Simulation summary

[r2SCAN+SOC] C2H8CdCl3N (P2_1/c, #14): electronic band gap at the r2SCAN+SOC level = 4.84 eV
[r2SCAN meta-GGA] Cr3Cu2GeS8 (R-3m, #166): bulk modulus = 96 GPa